Computed values

amorphous gallium zinc oxide with an atomic Ga:Zn ratio of 2:1, no defects, quench #3 by LAK ΔSCF on r2SCAN geometries (remark: such values missed their lab check; a learned potential made the glass) -> change in the site-averaged binding-energy spacing ΔE_B(O 1s − Ga 2p) on going from crystalline β-Ga2O3 to the sample -0.07 eV, shift in the average binding-energy separation (O 1s minus Zn 2p) with respect to crystalline ZnO -0.12 eV
adsorbate-free Pd(111), In atom (in CH3In; bonded to C, and to 3 Pd of the surface) of reacted InMe3 (split into CH3In (on Pd) and 2 × CH3 (on Pd)), adsorbed at a surface density of 0.95 × 10¹⁴ per cm² by r2SCAN+rVV10 (remark: other products may be lower) -> d(In–C) 2.15 angstrom, shortest adsorbate–surface In–Pd distance 2.58 angstrom, longest In–Pd bond length to the surface 2.63 angstrom, height h above the top non-H atom of the adsorbate-free slab 2.1 angstrom